First-principles data

| formula | space group | system | theory | remark | result |
|---|---|---|---|---|---|
| Ga2IClBr4 | P1 | - | HSE06+D3(BJ) | - | lowest optical-branch frequency at the BZ center (negative for an imaginary mode) 59.03 cm⁻¹ |
| Ti3Au | P4/mmm, #123 | -1% biaxial strain in the (001) plane | hybrid DFT (HSE06) | without LO-TO splitting | highest phonon wavenumber at q = 0 (without LO–TO splitting) 266 cm⁻¹ |
| velikite (Cu2HgSnS4) | - | -1.6% uniaxial strain along [100] | hybrid DFT (HSE06) | - | V/N 21.5 Å3/atom |
| Ga2SeS | P2/m | - | BLYP+D3(BJ) | - | V/N 23.1 Å3/atom |